Simulation summary

compound, space group, system, theory, electron affinity [eV]
(001)-oriented Li₃Ba₂NbN₄ surface, #15, 4.8 Å thick film, DFT (r2SCAN), 0.84
zirconium(IV) sulfide (ZrS₂), #11, "(100) facet, 4.8 Å thick film", optB88-vdW, 5.23
(100)-oriented Ca₂MoO₅ surface, #5, 8.6 Å thick film, hybrid DFT (HSE06), 1.88
(110)-oriented Sr₃BeN₂O surface, #123, 7.9 Å thick film, BEEF-vdW, 2.41